Calculated properties

According to HSE06, the (001) surface of ScGaO3 (space group C2/c) (7.9 Å film) has a calculated smallest direct gap of 4.773 eV.